{"compound": "Ba₂SrCaP₂O", "space_group": "No. 67", "method": "SevenNet-0 (machine-learned potential)", "volume [Å³/atom]": 27.3}
{"compound": "4H-zinc(II) sulfide", "space_group": "No. 186", "experiment": "ZnS (phase not stated): hole mass 0.57 m_e (weighted average)", "method": "GLLB-SC", "hole mass (harmonic mean over directions) [m_e]": 0.445}
{"compound": "Cs₂LiRhF₆", "space_group": "No. 164", "method": "PBEsol", "calculated smallest direct gap [eV]": 2.216}
{"compound": "Ga₄NAs₃", "space_group": "No. 25", "method": "PBEsol", "volume [Å³/atom]": 19.3}
{"compound": "Zr₃Co₃Zn₂Hg", "space_group": "No. 38", "system": "under biaxial strain of -4.5% in the (001) plane, other dimensions fixed", "method": "HSE06", "density of states within about 0.4 eV of the Fermi level [states/eV per atom]": 0.379, "spin polarisation near the Fermi level [%]": 8.54, "largest spin moment on one atom [μB]": 1.676}
{"compound": "Co₅Al₄", "space_group": "No. 139", "system": "under biaxial strain of -4.5% in the (001) plane, other dimensions fixed", "method": "MACE-MPA-0 (machine-learned potential)", "energy relative to the unstrained cell [meV/atom]": 58.18, "mean in-plane stress, positive in tension [GPa]": -19.39}
{"compound": "CoNiGa₂", "space_group": "No. 6", "method": "TM", "density of states within about 0.2 eV of the Fermi level [states/eV per atom]": 0.506, "mean Fermi velocity [10⁵ m/s]": 4.055}
{"compound": "HgI", "space_group": "I4/mmm", "system": "-2% biaxial strain in the (001) plane", "method": "rev-vdW-DF2", "energy relative to the unstrained cell [meV/atom]": 2.698, "mean in-plane stress, positive in tension [GPa]": -0.621}
{"compound": "Ti₅Se₄", "space_group": "No. 87", "method": "HSE06", "volume [Å³/atom]": 17.8}
{"compound": "Y3AlTe6", "space_group": "R-3", "system": "on the lattice of Sc3AlTe6", "method": "r2SCAN", "mean distance to the nearest neighbour [Å]": 2.833, "mean distance from the Y site to its first shell of neighbours [Å]": 3.050}
{"compound": "In2Ti2Al3Sb7", "space_group": "R3m", "method": "HSE06", "largest spin moment on one atom [μB]": 1.133}
{"compound": "Cu₄In₃Bi", "space_group": "No. 15", "method": "HSE12", "density of states within about 0.4 eV of the Fermi level [states/eV per atom]": 0.280}
{"compound": "K2VCl5Br", "space_group": "I4mm", "system": "on the lattice of Tl2VCl5Br", "method": "vdW-DF2", "density of states within about 0.2 eV of the Fermi level [states/eV per atom]": 0.672, "spin polarisation near the Fermi level [%]": 100, "largest spin moment on one atom [μB]": 1.050}
{"compound": "Hf₄TiS₅Se₅", "space_group": "No. 156", "system": "biaxially strained by +2% in the (0001) plane", "method": "HSE06+D3(BJ)", "calculated band gap [eV]": 0.91}
{"compound": "Nb₃B₂", "space_group": "No. 127", "experiment": "band gap 0 eV (metallic, no gap)", "method": "WC", "calculated band gap [eV]": 0.00}
{"compound": "Ag₂AlGaTe₄", "space_group": "No. 82", "method": "r2SCAN", "hole mass (harmonic mean over directions) [m_e]": 0.246}